Simulation summary

* C6 Ta4 V1 W1 [P3m1, No. 156], -2.4% biaxial strain parallel to (0001): DFT (PBE) volume 10 Å3/atom
* orthorhombic TiPd martensite: AM05 formation energy from the elements -0.6 eV per atom
* Co2 K1 Zn9 [P6/mmm, No. 191], under an applied pressure of 9 GPa: DFT (PBEsol) volume 14 Å3/atom
* Au1 Si1 V6 [Pm-3, No. 200]: DFT (PBE) volume 14 Å3/atom
* Bi1 Li1 O3 [R-3, No. 148], using the LiNbO3 cell parameters: revTPSS CBM effective mass 0.35 m₀
* NdNiGe [Pnma]: DFT (PBE) volume 19 Å3/atom
* Cr1 Mo1 O6, 2D sheet, ε_biax = +1% in plane: DFT (PBEsol) CBM effective mass 0.99 m₀
* B1 Ga1 P2 [R3m, No. 160], -0.5% [0001] uniaxial strain: DFT (PBEsol) E_strain 0.325 meV atom⁻¹, tension-positive uniaxial stress -1.309 GPa